## Zn$_{2}$PtO$_{4}$ (Imma), Imma order with 46% unlike pairs
DFT-LDA results
E − E(Cmmm ordering): 223.8 meV atom⁻¹